Computed values

Br6 Ho1 Rb1 Sr1 (P-31c); r²SCAN+rVV10; formation energy -2.19 eV per atom
Co4 Ge4 Hf2 Sc1 (Immm); r2SCAN; states at Fermi level with spin-orbit coupling 0.58 per eV per atom
PbTiTeO6 (P-31c); HSE06; theoretical band gap 2.65 eV
Ga2 Ni1 Pt1 Ti2 (P-6m2); r2SCAN; quadrupole coupling size (Ni) 9.09 MHz; highest NQR line (Ni) 4.55 MHz
F6 Fe2 Mg1 (Pnnm); r²SCAN+U; electron density of states mass 0.95 m_e; effective density of conduction states at 300 K 2.3e+19 per cm³; distance to the next conduction band of its spin 0.35 eV; hole density of states mass 36 m_e; effective density of valence states at 300 K 5.3e+21 per cm³; distance to the next valence band of its spin 0.00 eV
Bi1 Mn2 O6 Sn1 (P1); r²SCAN+U; volume 12.6 Å³ per atom
Br1 Dy1 H2 (R-3m); r²SCAN+rVV10; mean Bader charge (Dy) 1.91 e; mean Bader charge (H) -0.63 e; mean Bader charge (Br) -0.65 e
FeI2Cl2 (Cmmm); r²SCAN+U+rVV10; sizes of spin moments (with spin-orbit coupling, Fe) 3.83 μB; sizes of spin moments (with spin-orbit coupling, I) 0.16 μB; sizes of spin moments (with spin-orbit coupling, Cl) 0.17 μB